r2SCAN gives As1 Hf1 (space group Fm-3m, no. 225) a D_calc of 10.70 g/cm³, an E_coh per atom of 5.67 eV per atom and a D(EF) of 0.45 per eV per atom.

r2SCAN predicts that Au3 Cu3 Ge1 (space group R-3m, no. 166) has a D_calc of 13.37 g/cm³, a decomposition energy ΔEd (compound minus competing phases) of 107 meV atom⁻¹, an E_coh per atom of 3.63 eV per atom and a D(EF) of 0.36 per eV per atom.

r2SCAN predicts that Li1 Mn3 N1 (space group Pm-3m, no. 221) has a D_calc of 4.93 g/cm³, a decomposition energy ΔEd (compound minus competing phases) of 90 meV atom⁻¹, an E_coh per atom of 3.48 eV per atom and a D(EF) of 0.47 per eV per atom.

r²SCAN+U+rVV10 gives F8 Mn1 Ta1 (space group Cmmm, no. 65) a D_calc of 5.26 g/cm³ and a decomposition energy ΔEd (compound minus competing phases) of 46 meV atom⁻¹.

PBE predicts that lanarkite-type Pb2O(SeO4) has a D_calc of 6.76 g/cm³, a decomposition energy ΔEd (compound minus competing phases) of -14 meV atom⁻¹ and an E_coh per atom of 4.02 eV per atom.

HSEsol gives K1 Mg1 Sb2 Tl1 (space group I-4m2, no. 119) a D_calc of 5.31 g/cm³.

PBE gives Al1 Re3 (space group Pm-3n, no. 223) a D_calc of 16.41 g/cm³, a decomposition energy ΔEd (compound minus competing phases) of 236 meV atom⁻¹, an E_coh per atom of 6.69 eV per atom and a D(EF) of 0.66 per eV per atom.

PBE gives Ag2PtCl6 (space group P-31m) a D_calc of 5.00 g/cm³, a decomposition energy ΔEd (compound minus competing phases) of -2 meV atom⁻¹ and an E_coh per atom of 2.59 eV per atom.